We ran DFT (LDA) on Cd3Sn2CuO6 (P4mm) and found that its mean density of states in a window of roughly ±0.4 eV centred on EF is 0.199 states/eV per atom.
When a sheet of Hf2ZrS2Se4 is calculated with optB86b-vdW, the hole eff. mass (directional harmonic avg.) is 0.204 m_0.
We ran WC on calcium thioaluminate (Fd-3m) and found that its hole eff. mass (directional harmonic avg.) is 1.777 m_0.
We ran GFN1-xTB (tight binding) on Ti4CN3 (C2/m) (biaxial ε∥ = +2.25%, (001) plane) and found that its mean atomic volume is 10 Å^3/atom.
When a sheet of CuSn3O4 (+6% uniaxial strain in its plane, at right angles to a shortest lattice vector, other dimensions held) is calculated with PBEsol+D3, the net magnetic moment μ is 0.0 μB per atom.
We ran LDA (VWN) on LiLaSnP2 (Pmmm) and found that its mean density of states in a window of roughly ±0.2 eV centred on EF is 0.300 states/eV per atom.
When Si5GeN8 (Cc) is calculated with DFT-PBE, the effective mass of electrons is 0.49 m_0.
When trinickel silicide (Pm-3m) is calculated with MACE-MPA-0 (machine-learned potential), the G_VRH is 96.78 GPa, the VRH Young's modulus is 251.7 GPa, the C11 is 292.1 GPa, the C12 is 169.1 GPa, the C44 is 131.2 GPa and the νH is 0.300. When it is measured, the Young's modulus is 139.3 GPa.
We ran DFT-r2SCAN on CaB2CrO6 (R-3) and found that its net magnetic moment μ is 0.2 μB per atom.
When Sc3YAl2N6 (Pmm2) is calculated with DFT-r2SCAN, the mean atomic volume is 11 Å^3/atom.
We ran PET-MAD-S 1.6 (machine-learned potential) on MgZnSe2 (P63mc) (+3.6% biaxial strain in the (0001) plane, other dimensions held) and found that its total energy per atom referenced to zero strain is 22.60 meV atom⁻¹ and its average in-plane stress (tensile positive) is 3.804 GPa.
When In2Al5P7 (I-4m2) is calculated with GFN1-xTB (tight binding), the minimum optical phonon frequency ω_min at the Γ point (imaginary modes negative) is 45.69 1/cm.
When gold (C2/m) is calculated with DFT (LDA), the mean density of states in a window of roughly ±0.2 eV centred on EF is 0.291 states/eV per atom and the mean Fermi velocity ⟨vF⟩ is 12.54 10⁵ m/s.
We ran DFT-r2SCAN on Y2InAl2N5 (R3m) and found that its hole eff. mass (directional harmonic avg.) is 0.682 m_0.
When GaAlN2 (P3m1) is calculated with HSE06@PBE, the calculated E_gap is 4.0 eV.
We ran DFT-PBE on SrFe3Si2 (Imma) and found that its net magnetic moment μ is 0.7 μB per atom.
We ran DFT-PBE on SnZn3O4 (P3m1) and found that its calculated E_gap is 0.2 eV.
We ran DFT-PBE on zinc manganite (Imma) (biaxial ε∥ = +1%, (001) plane) and found that its longest O–neighbour distance in the first coordination sphere is 2.189 angstrom.
When Gd4Pd3Bi8 (P-4m2) is calculated with PBE+U, the net magnetic moment μ is 0.0 μB per atom.
We ran DFT (LDA) on Cd2SnS2Se (Imm2) and found that its formation enthalpy is -0.5 eV per atom.
When Ba2AlTaO6 (Fm-3m) is calculated with DFT-PBE (remark: without LO-TO splitting), the top zone-centre optical mode is 749 1/cm.
We ran DFT-PBEsol on NaCdSb (Pnma) ((100)-plane biaxial strain: +2.4%, cell clamped out of plane) and found that its total energy per atom referenced to zero strain is 8.448 meV atom⁻¹ and its average in-plane stress (tensile positive) is 2.040 GPa.
When NiAu (R-3m) (biaxial ε∥ = -3%, (0001) plane) is calculated with DFT-PBE, the perpendicular strain ε⊥ along the (0001) normal is 2.796 %.
When TiMoSi2 (Pmm2) is calculated with DFT-r2SCAN, the mean density of states in a window of roughly ±0.2 eV centred on EF is 0.426 states/eV per atom and the mean Fermi velocity ⟨vF⟩ is 5.638 10⁵ m/s.
We ran DFT-PBE on Ba2ZrTiO6 (P4/mmm) (biaxial ε∥ = -1%, (110) plane) (remark: doubtful) and found that its hole eff. mass (directional harmonic avg.) is 1.347 m_0.
When FeCd13 (C2/m) is calculated with PET-OMat-S (machine-learned potential), the bulk modulus K is 47 GPa.
We ran DFT-PBE on Li16Nb2N8O (R-3) (biaxial ε∥ = +0.8%, (0001) plane) and found that its total energy per atom referenced to zero strain is 0.484 meV atom⁻¹ and its average in-plane stress (tensile positive) is 1.233 GPa.
We ran rigid-ion Morse (force field) on zirconium titanate (Cmmm) ((100)-plane biaxial strain: +1.6%, cell clamped out of plane) and found that its minimum optical phonon frequency ω_min at the Γ point (imaginary modes negative) is 154.4 1/cm.
We ran DFT-PBE on Li2NbBiO6 (R-3) (+4.5% biaxial strain in the (0001) plane, other dimensions held) and found that its total energy per atom referenced to zero strain is 34.31 meV atom⁻¹ and its average in-plane stress (tensile positive) is 9.717 GPa.
When Ba3Zr2SnO9 (P4/mmm) (at 3 GPa) is calculated with DFT (LDA), the mean atomic volume is 14 Å^3/atom.
We ran DFT-PBE on rhombohedral LaGaO3 (R-3c) and found that its formation enthalpy is -2.7 eV per atom.
We ran HSE06@PBE on InAlO3 (C2/m) (at 6 GPa) and found that its calculated Eg^dir is 4.415 eV.